{"compound": "aluminum nitride", "system": "O–Zn defect pair (ON–ZnAl), charge 0, atom: Al with 1 O at 1.87 Å and 3 N at 1.87 to 1.88 Å, 1.9 Å from the defect", "method": "r2SCAN ΔSCF", "remark": "such values missed their lab check, which had only other elements", "Al 2p core-level binding energy shift from the defect-free crystal [eV]": 0.61, "Al 2p BE shift due to initial-state effects, relative to the perfect lattice [eV]": 0.53, "screening contribution to the Al 2p binding-energy shift with respect to the pristine crystal [eV]": 0.08}